Simulation summary

Task: estimate the r2SCAN ΔSCF result for an O atom (neighbours Ga at 1.91 Å (which has 4 O), Ga at 1.96 Å (5 O), Ga at 1.97 Å (3 O), In at 2.47 Å (6 O); 3.25 Å from the defect) at an O vacancy (charge 0; the missing O was bonded to 1 Ga and 3 Zn; nearest metals Ga at 1.5 Å, Zn at 1.5 Å, Zn at 2.6 Å, Zn at 2.7 Å and Ga at 3.6 Å) in a-InGaZnO4 (remark: not checked against measurements; a learned potential made the glass).
Answer: O 1s XPS binding energy shift vs. the mean over O atoms in the defect-free film 0.12 eV

Q: What does optB88-vdW//rev-vdW-DF2 give for the balanced reaction Mo(PF3)6(g) + 18 H2O(g) ⟶ Mo(s) + 18 HF(g) + 6 PH3(g) + 9 O2(g) (remark: this method missed its lab check, putting depositions too far uphill)?
A: The electronic energy of reaction is 55.33 eV, the ΔG_rxn (200 °C, each gas at 1 bar) is 43.10 eV, the ΔG_rxn (300 °C, each gas at 1 bar) is 41.03 eV and the ΔG_rxn (400 °C, each gas at 1 bar) is 38.95 eV.